{"formula": "wurtzite GaN with Ca on 25% of the cation sites and Si on 25% of the cation sites", "case": "stress-free, one quasi-random Ga24Ca12Si12N48 cell", "xc": "LDA", "remark": "not checked against measurements", "ε⊥^S (static, E ⊥ c)": 11.74, "static k value along c at fixed strain": 12.21}
{"formula": "MoF6_ads + AlH2_ads → MoF5_ads + AlH2F_ads over Mo(110)", "xc": "harmonic transition-state theory on rev-vdW-DF2", "remark": "this method missed its lab check on barriers; a lower path, on which other bonds change too, may exist; only an estimate, as no saddle converged", "log10 of the site-normalized backward rate constant in s⁻¹ at unit coverages, 300 °C": -12.2}
{"formula": "β-silicon nitride", "case": "interstitial Si (Si_i), charge +3, spin 1/2, about Cs symmetry, nucleus: N with 4 Si at 1.77 to 1.93 Å, 1.93 Å from the atom with the most spin, mean of 2 alike", "xc": "HSE06", "isotropic ¹⁴N hfcc [MHz]": 3.31, "¹⁴N anisotropic hyperfine constant b (A∥ = a + 2b) [MHz]": 1.35, "¹⁴N nuclear quadrupole coupling constant [MHz]": 0.73, "η": 0.61, "net spin within the atom's Voronoi cell [electrons]": 0.024, "s-projected spin magnetization within the atom's PAW sphere [electrons]": 0.001}
{"formula": "the aqueous cleavage of the Si-O bond of Si(OSiH3)F2-OSiH3 (a cluster model of SiO2) by HF2⁻", "case": "3 further explicit waters, etchant at 1 mol/L, a second alternative to the lowest path found, associative path", "xc": "DLPNO-CCSD(T)/CBS//B3LYP-D4 plus ωB97M-V/SMD solvation", "remark": "this method missed its lab check", "effective activation Gibbs energy at 25 °C (maximum rise above the lowest preceding minimum, reactants included) [kJ/mol]": 39.1}
{"formula": "single gas-phase pair of neutral Co and Sn atoms", "case": "lowest-lying state found, unrestricted orbitals", "xc": "scalar-relativistic r2SCAN", "⟨S²⟩ at 1.3 Å": 0.97, "⟨S²⟩ at 1.4 Å": 0.77, "⟨S²⟩ at 1.5 Å": 0.76, "⟨S²⟩ at 1.6 Å": 0.88, "⟨S²⟩ at 1.8 Å": 1.07, "⟨S²⟩ at 2 Å": 1.39}
{"formula": "free-standing HfO2 slab (parent phase: polar orthorhombic Pca21, orientation: (111), cation layers: 6)", "case": "polar axis [001], (1×2) surface cell of 90 Å² with 2 × (OH⁻ adsorbed on the P+ surface, H⁺ on the P− surface)", "xc": "one-shot HSE06 on r2SCAN+rVV10 orbitals and geometries", "remark": "not checked against measurements; sensitive to the arrangement of H; the k-mesh can miss a band edge", "electron affinity of the P+ face measured from the bulk EC [eV]": 1.39, "electron affinity from the bulk CBM at the negative polar surface [eV]": 1.02}
{"formula": "gas-phase dissociative ionization e⁻ + SbH2(SMe) → SbH2 + SMe⁺ + 2 e⁻", "xc": "r2SCAN-D4//ωB97X-D3(BJ)", "remark": "not checked against measurements", "thermochemical onset at 0 K [eV]": 11.35}
{"formula": "the aqueous conversion of [In(C3H6NO3)(H2O)4]²⁺ (octahedral, singlet, ligand bound by 1 amine N and 1 carboxyl O, protonated at alcohol O) to [In(C3H6NO3)(H2O)5]²⁺ (capped octahedral, singlet, ligand bound by 1 amine N and 1 carboxyl O, protonated at alcohol O)", "case": "balanced by liquid water; ligand, in any protonation state: L-serinate", "xc": "LC-ωPBE-D3(BJ)/SMD//B3LYP-D4 with no outer waters", "remark": "not checked against measurements", "standard Gibbs energy change at 25 °C [kJ/mol]": 33.3}
{"formula": "c-boron nitride", "case": "substitutional Cl on the N site (Cl_N), q = +2, no scattering by free electrons or holes", "xc": "r2SCAN + T-matrix and Boltzmann transport", "remark": "this method missed its lab check on dopants that give free carriers; the defect's scattering is probably a little low", "defect concentration nd that lowers κL by 10% at room temperature [per cm³]": 6.6e+18, "defect concentration nd that lowers κL by 50% at room temperature [per cm³]": 1.2e+20}
{"formula": "hcp cobalt", "case": "substitutional Si impurity (Si_Co)", "xc": "RPBE", "remark": "this method missed its lab check", "defect relaxation volume [Å3]": -0.8, "dE_f/dε for biaxial strain in the (001) plane, tension positive [meV/%]": 15, "∂E_form/∂ε for [100] uniaxial loading with free lateral relaxation, tensile strain positive [meV/%]": 4}
{"formula": "surface reaction CH3OH_ads → CH3O_ads + H_ads on single-crystal Ru(0001)", "xc": "rev-vdW-DF2", "length of the breaking O-H bond in the transition state [Å]": 1.43, "magnitude of the imaginary vibrational wavenumber at the saddle point, slab kept rigid [cm^-1]": 1166, "q_Bader(ads) at the TS [e]": -0.35, "ZPE correction to the forward barrier [eV]": -0.24}
{"formula": "Ga-substituted perovskite SrTiO3 (1 Ga_Ti + 1 H_i per 4 f.u.)", "case": "unstressed, most stable arrangement identified, Pm space group", "xc": "r2SCAN+rVV10", "remark": "not checked against measurements", "computed Eg [eV]": 2.2}
{"formula": "near-interface Si dangling bond (back bonds: 2 Si, 1 O) in an Al2O3/SiO2/Si(001) stack", "case": "distance from interface 1 0.6 Å, within Si, upper (001) face adjoining SiO2", "xc": "r2SCAN", "remark": "one site in one model; shallow levels aren't counted", "charge state of lowest formation energy over the whole Si band gap [e]": 0.00}
{"formula": "Ta", "sg": "Im-3m", "case": "interstitial Si", "xc": "PBEsol on r2SCAN geometries", "remark": "not checked against measurements", "E_sol(Si) vs. bulk Si [eV]": 2.53}
{"formula": "O interstitial near the amorphous HfO2/amorphous SiO2 interface", "case": "2.2 Å into the amorphous SiO2 from interface 2, bonded to 1 O + 1 Si at charge 0, bonded to 1 Hf + 1 Si at charge -2", "xc": "TASK", "remark": "one site in one model; shallow levels aren't counted; includes a wider rearrangement of the stack; the defect moves or rebonds away from this site", "equilibrium charge state for EF = E_VBM of a-HfO2 [e]": 0.00, "q(EF = E_CBM), a-HfO2 [e]": -2}
{"formula": "gas-phase ion-pair formation e⁻ + BMe2(OCH2CF3) → BMe(OCH2CF3)⁺ + CH3⁻ + e⁻", "xc": "B2GP-PLYP-D3(BJ)//ωB97X-D3(BJ)", "remark": "not checked against measurements", "thermochemical onset at 0 K [eV]": 10.45}